DFT results

r2SCAN gives an O atom (neighbours Ga at 1.91 Å (which has 3 O), Zn at 1.92 Å (3 O), Zn at 2.04 Å (4 O), Zn at 2.33 Å (5 O); 3.12 Å from the defect) at an O vacancy holding one H (charge 0; as H on metal; the missing O was bonded to 1 Ga and 2 Zn; nearest metals Ga at 1.8 Å, Zn at 1.9 Å, Zn at 1.9 Å, Zn at 3.2 Å and Zn at 3.3 Å) in amorphous Ga-Zn oxide (Ga:Zn = 1:5) (remark: not checked against measurements; a learned potential made the glass; it may ionize in a larger cell; this form is never the stable one in HSE06) a ¹⁷O isotropic hyperfine coupling constant of -93.0 MHz, a principal ¹⁷O hyperfine coupling constant of smallest magnitude of -82.0 MHz, a ¹⁷O hyperfine coupling Ayy (intermediate-magnitude principal value) of -82.0 MHz and a principal ¹⁷O HFCC (largest in magnitude) of -117 MHz.